DFT results

crystal & space group & functional & remark & mixing energy relative to HgMg$_3$Se$_4$ and HgMg$_3$Te$_4$ in the P-43m structure [meV per atom] \\
\hline
HgMg$_3$Te$_2$Se$_2$ & Cmm2 & LDA & doubtful: it includes the strain energy of another functional's geometry & 14.17 \\